HgZnSeTe (11-20) surface (space group R3m), 4.2 Å film by DFT-PBE (remark: doubtful: it includes the strain energy of another functional's geometry) -> surface energy σ 0.14 J/m^2
FeCoMnNi (110) surface (space group P4mm), 6.1 Å film by DFT-PBE -> surface energy σ 2.02 J/m^2
Al2O3 (11-20) surface (space group R3m), 9.0 Å film by DFT-PBEsol -> surface energy σ 1.63 J/m^2 [expt.: Al2O3 (phase not stated): mean surface energy = 0.9 J/m²]
RbC8 (space group P6/mmm), (10-10) surface, 17.2 Å film by DFT-PBE -> surface energy σ 2.34 J/m^2
HfO2 (100) surface (space group Pca2_1), 10.4 Å film by DFT (LDA) (remark: doubtful: it includes the strain energy of another functional's geometry) -> surface energy σ 1.94 J/m^2
wolframite-type MgWO4 (001) surface (space group P2/c), 10.0 Å film by PET-OMAD-S (machine-learned potential) -> surface energy σ 1.17 J/m^2
ordered Sn0.25Si0.75C (11-20) surface (space group P3m1), 8.0 Å film by DFT-PBEsol -> surface energy σ 2.19 J/m^2
KCaCO3F (space group P-6m2), (11-20) surface, 5.2 Å film by r2SCAN+D3(BJ)-ATM -> surface energy σ 0.60 J/m^2